Simulation summary

crystal, symmetry, theory, remark, result
Bi2OS2, "P4/nmm, No. 129", r2SCAN+rVV10, -, specific heat capacity at 300 K 0.236 J g⁻¹ K⁻¹
Hf3S8Zr, "R-3m, No. 166", r2SCAN with spin–orbit coupling, "The undoped crystal's own electrons and holes change the coefficient by 10 μV/K or more up to 10¹⁸ per cm³ at 900 K, and the second set's often at heavier doping and lower temperature too. Those values hang on the gap, and on giving electrons and holes the same relaxation time. r2SCAN usually makes a gap too narrow. HSE06 gives these bands a gap of 1.69 eV", intrinsic Seebeck coefficient at 600 K -243 uV/K; intrinsic Seebeck coefficient at 900 K -162 uV/K